DFT results

Formula & System & Method & Remark & Result \\
\hline
bare (100) face of TiN & reaction Mo(cht)(CO)3 → C10H7MoO3* + H* (by C-H scission, on the surface's metal atoms; Mo(cht)(CO)3 = tricarbonyl(cycloheptatriene)molybdenum) at a full inhibitor layer of pyridine (bound by pyridine → C5H4N* + ½ H2; 4.5 per nm²), surface cell area 1.78 nm² & rev-vdW-DF2//r2SCAN+rVV10 & not checked against measurements; other bonds change too & E(adsorbed products) − E(separated reactants) 1.28 eV \\
clean Ru(0001) surface & reaction HfCp2Me2 → C12H15Hf* + H* (by C-H scission; HfCp2Me2 = bis(cyclopentadienyl)dimethylhafnium) at a full inhibitor layer of butanal (bound by butanal → C4H7O* + ½ H2; 3.8 per nm²), 1.57 nm² slab cell, gas phase at 10 Pa & transition-state theory on r2SCAN+rVV10 & not checked against measurements; assumes that the H is carried off; the inhibitors move aside, over an unknown barrier; with estimated vibrations & base-10 logarithm of the per-site net rate in s⁻¹ at 150 °C, assuming no competing reactions -17.1; base-10 logarithm of the per-site net rate in s⁻¹ at 250 °C, assuming no competing reactions -14.5; base-10 logarithm of the per-site net rate in s⁻¹ at 350 °C, assuming no competing reactions -12.7 \\
clean W(110) surface & reaction Al(iBu)3 → C12H26Al* + H* (by C-H scission; Al(iBu)3 = triisobutylaluminium) at a full inhibitor layer of (dimethylamino)trimethylsilane (bound by SiMe3(NMe2) → SiC5H14N* + ½ H2; 2.0 per nm²), 1.48 nm² slab cell, gas phase at 10 Pa & transition-state theory on rev-vdW-DF2//r2SCAN+rVV10 & not checked against measurements; the inhibitors move aside, over an unknown barrier; with estimated vibrations & activation energy for reaction out of the adsorbed state from the Arrhenius equation at 250 °C 1.40 eV; log10(k/s⁻¹) from the adsorbed state at 250 °C -1.7; base-10 logarithm of the reverse rate coefficient in s⁻¹ at 250 °C 3.2; log10 of the reaction probability at 250 °C -15.2 \\
clean Cu(111) surface & reaction C12H28NSi* + H2O → SiMe2(nOct)(NMe2) + OH* at a full inhibitor layer of (dimethylamino)dimethyl(octyl)silane (bound by SiMe2(nOct)(NMe2) → SiC12H28N* + ½ H2; 1.3 per nm²), 1.48 nm² slab cell, gas phase at 10 Pa & transition-state theory on r2SCAN+rVV10 & this method missed its lab check on layers' densities and losses; crowded by its periodic images & base-10 logarithm of the per-site net rate in s⁻¹ at 150 °C, assuming no competing reactions -5.6; base-10 logarithm of the per-site net rate in s⁻¹ at 250 °C, assuming no competing reactions -4.3; base-10 logarithm of the per-site net rate in s⁻¹ at 350 °C, assuming no competing reactions -3.4; base-10 logarithm of the per-site net rate in s⁻¹ at 450 °C, assuming no competing reactions -2.7 \\
alpha-cristobalite SiO₂(101) with 4.9 surface hydroxyls per nm² present as single silanols & HfCl4 adsorbed on a full inhibitor layer of (dimethylamino)trimethylsilane (bound by SiMe3(NMe2) + H* → SiC3H9* + C2H7N; 2.5 per nm²), less one molecule per cell,, surface cell area 1.63 nm² & transition-state theory on ωB97M-V//r2SCAN+rVV10 & not checked against measurements; with estimated vibrations & Arrhenius desorption activation energy of the intact molecule at 250 °C 1.23 eV; log10 k_des (k_des in s⁻¹) for desorption of the intact molecule at 150 °C 3.4; log10 k_des (k_des in s⁻¹) for desorption of the intact molecule at 250 °C 6.3; log10 k_des (k_des in s⁻¹) for desorption of the intact molecule at 350 °C 8.2 \\
amorphous HfO2 with 6.7 OH per nm² & diethylzinc adsorbed on a full inhibitor layer of aniline (bound by aniline + OH* → C6H6N* + H2O; 4.2 per nm²), less one molecule per cell,, 1.19 nm² cell & transition-state theory on optB88-vdW//r2SCAN+rVV10 & not checked against measurements; one patch of a glass that a learned potential made; with estimated vibrations & Arrhenius desorption activation energy of the intact molecule at 250 °C 0.71 eV; log10 k_des (k_des in s⁻¹) for desorption of the intact molecule at 150 °C 8.6; log10 k_des (k_des in s⁻¹) for desorption of the intact molecule at 250 °C 10.2; log10 k_des (k_des in s⁻¹) for desorption of the intact molecule at 350 °C 11.3 \\
bare NiSi(010), in the setting Pnma, whose b is the shortest axis & reaction MoO2Cl2 → MoOCl2* + O* at a full inhibitor layer of butanethiol (bound by BuSH → C4H9S* + H*; 4.4 per nm²), less one molecule per cell,, 1.13 nm² cell, gas at 10 Pa & transition-state theory on optB88-vdW//r2SCAN+rVV10 & not checked against measurements; from a constrained structure, not a true saddle; the rate leaves out the wait in a deeper state, so may be far too fast; the reference layer relaxed to a lower form; the slab has a lower form; the top may be a constrained point on the way into the layer; with estimated vibrations & log10(k/s⁻¹) from the adsorbed state at 400 °C 9.1 \\
w-CoO(0001) with a bridging OH density of 5.7 × 10¹⁴ cm⁻² (Co native oxide model) & reaction Ru(tmm)(CO)3 → Ru(tmm)(CO)2* + CO (Ru(tmm)(CO)3 = tricarbonyl(trimethylenemethane)ruthenium) at a full inhibitor layer of aniline (bound by aniline + OH* → C6H6N* + H2O; 3.6 per nm²), surface cell area 1.40 nm² & HSE06-D3(BJ)//r2SCAN+rVV10 & not checked against measurements; from a constrained structure, not a true saddle & TS energy relative to separated reactants 1.92 eV; activation barrier relative to the adsorbed state 2.61 eV; ΔE_TS = E_TS(with inhibitor) − E_TS(without inhibitor), best site on each surface 0.74 eV \\
Ge(100)-(2×1), with one H on each dimer atom & reaction MoO2Cl2 → MoO2Cl2* (in which the surface's Ge-Ge bond parts), 1.28 nm² cell, gas at 10 Pa & transition-state theory on r2SCAN+rVV10 & this method missed its lab check on sticking probabilities; the product can fall back, so it assumes a further step that takes 1 s; with estimated vibrations & base-10 logarithm of the per-site net rate in s⁻¹ at 150 °C, assuming no competing reactions -12.3; base-10 logarithm of the per-site net rate in s⁻¹ at 250 °C, assuming no competing reactions -10.1; base-10 logarithm of the per-site net rate in s⁻¹ at 350 °C, assuming no competing reactions -10.0; base-10 logarithm of the per-site net rate in s⁻¹ at 450 °C, assuming no competing reactions -10.4 \\
a-MoO₃ with 4.1 OH/nm² (Mo native oxide model) & reaction O-[C4H12NSi]* + MoO2Cl2 → O-MoO2Cl* + [C4H12NSi]Cl at a full inhibitor layer of bis(dimethylamino)dimethylsilane (bound by SiMe2(NMe2)2 + H* → SiC4H12N* + C2H7N; 2.0 per nm²), less one molecule per cell,, 1.46 nm² slab cell, gas phase at 10 Pa & transition-state theory on HSE06-D3(BJ)//r2SCAN+rVV10 & not checked against measurements; one patch of a glass that a learned potential made; with estimated vibrations & log10(k/s⁻¹) from the adsorbed state at 400 °C 0.5 \\
amorphous Al₂O₃ with 7.2×10¹⁴ OH/cm² & reaction [C6H6N]* + WOCl4 → Cl* + [C6H6N]WOCl3 at a full inhibitor layer of aniline (bound by aniline + OH* → C6H6N* + H2O; 4.5 per nm²), 1.11 nm² slab cell, gas phase at 10 Pa & transition-state theory on rev-vdW-DF2//r2SCAN+rVV10 & not checked against measurements; from a constrained structure, not a true saddle; one patch of a glass that a learned potential made; the constraint may raise the top; the slab has a lower form; with estimated vibrations & activation energy for reaction out of the adsorbed state from the Arrhenius equation at 400 °C 2.47 eV; log10(k/s⁻¹) from the adsorbed state at 400 °C -5.7; log10 of the reaction probability at 400 °C -19.9 \\
Si(110):H with one Si–H bond per top-layer atom & reaction Si-H* + MoOCl4 → Si-MoOCl3* + HCl, 1.25 nm² slab cell, gas phase at 10 Pa & transition-state theory on optB88-vdW//r2SCAN+rVV10 & r2SCAN+rVV10 missed its lab check on sticking probabilities; a lower path may exist; a spin crossing wasn't calculated; an electron probably moves on adsorption; its electronic state is in doubt & base-10 logarithm of the per-site net rate in s⁻¹ at 150 °C, assuming no competing reactions -7.5; base-10 logarithm of the per-site net rate in s⁻¹ at 250 °C, assuming no competing reactions -5.6; base-10 logarithm of the per-site net rate in s⁻¹ at 350 °C, assuming no competing reactions -4.3; base-10 logarithm of the per-site net rate in s⁻¹ at 450 °C, assuming no competing reactions -3.4 \\